{"formula": "La4PoTe3", "sg": "Pm-3m", "xc": "DFT-LDA", "N(E) within ~0.4 eV of E_F [states/eV per atom]": 0.574}
{"formula": "Cr3Ir", "sg": "Pm-3n", "xc": "MS-B86bl", "N(E) within ~0.4 eV of E_F [states/eV per atom]": 1.328}
{"formula": "MnPd14Cu", "sg": "P4/mmm", "xc": "DFT-LDA", "N(E) within ~0.4 eV of E_F [states/eV per atom]": 1.434, "near-E_F spin polarization [%]": 7.32, "max. atomic spin moment m_s [μB]": 3.769}
{"formula": "La9ScSn2", "sg": "P4/mmm", "xc": "DFT (PBEsol)", "N(E) within ~0.4 eV of E_F [states/eV per atom]": 1.281}
{"formula": "Pt4Ni3Ga", "sg": "C2/m", "case": "neutral Ga vacancy, 32-atom cell", "xc": "DFT (PBEsol)", "N(E) within ~0.4 eV of E_F [states/eV per atom]": 1.267, "near-E_F spin polarization [%]": -31.27, "total magnetic moment per cell [μB]": 10.78, "max. atomic spin moment m_s [μB]": 0.720}
{"formula": "GdNi2O4", "sg": "I41/a", "case": "neutral O vacancy, 28-atom cell", "xc": "r2SCAN meta-GGA", "N(E) within ~0.4 eV of E_F [states/eV per atom]": 0.295, "near-E_F spin polarization [%]": -43.50, "total magnetic moment per cell [μB]": 32, "max. atomic spin moment m_s [μB]": 6.755}
{"formula": "LuCo2Ge2", "sg": "I4/mmm", "case": "Ga atom occupying a Ge lattice site, substitution level 1/10", "xc": "DFT (PBEsol)", "N(E) within ~0.4 eV of E_F [states/eV per atom]": 0.627}
{"formula": "Ti9Sc2Al25", "sg": "C2", "case": "distant pair", "xc": "DFT (PBEsol)", "N(E) within ~0.4 eV of E_F [states/eV per atom]": 0.572, "pair association energy (negative favors association) [eV]": 0.591}